HSE06 run on WSn₂PtTe₈ (P3m1) (remark: doubtful: it includes the strain energy of another functional's geometry) finished: formation energy per atom = -0.06 eV/atom
SCAN run on Y₂C₃N₆ (C2/m) (remark: doubtful: it includes the strain energy of another functional's geometry) finished: formation energy per atom = -1.01 eV/atom
r²SCAN run on AlB₃P₃As (Cm) finished: formation energy per atom = -0.20 eV/atom
r²SCAN run on SrTa₂Nb₂O₁₁ (Cm) finished: formation energy per atom = -3.08 eV/atom
PBEsol run on Ag₃BiSe₄ (I4̄2m) finished: formation energy per atom = -0.04 eV/atom
r2SCAN+rVV10 run on CdB₂O₃F₂ (P31m) finished: formation energy per atom = -2.54 eV/atom
r²SCAN run on PbZn₄Se₅ (I4/mmm) finished: formation energy per atom = -0.46 eV/atom
PET-OMat-S (machine-learned potential) run on Ta₄Cr₃ (I4/mmm) finished: formation energy per atom = -0.03 eV/atom
LDA run on TlAuCdS2 (P2/c) finished: formation energy per atom = -0.36 eV/atom
GAM run on Y₆Fe₄AgAu (I4/mmm) (remark: doubtful) finished: formation energy per atom = 0.08 eV/atom
SevenNet-l3i5 (machine-learned potential) run on CuMoSe4 (P1), P1 order with 67% unlike pairs finished: formation energy per atom = -0.19 eV/atom
rSCAN run on SrMgAl4 (P6/mmm) (remark: doubtful: it includes the strain energy of another functional's geometry) finished: formation energy per atom = -0.18 eV/atom